Computed values

Q: What does r2SCAN meta-GGA give for tetragonal Pt2Mn3 (P4/mmm) (remark: not the ground state; doubtful)?
A: The mean atomic volume is 15 Å³/atom.

Task: estimate the DFT (PBEsol) result for orthorhombic Cr2Cu2SrBaAs4 (C222).
Answer: formation energy -0.5 eV atom⁻¹

Q: What does DFT (PBEsol) give for rhombohedral Zr3N4 (zirconium(IV) nitride) (R-3m) ((0001) plane strained biaxially by +1.6%)?
A: The theoretical band gap E_g is 0.9 eV.
Experimentally, unstrained Zr3N4 (cubic (c-Zr3N4), I-43d) has a band gap of 1.6 eV.

Task: estimate the HSE06 hybrid DFT result for SnFBr (C2/m) (at 8 GPa).
Answer: theoretical direct band gap 2.763 eV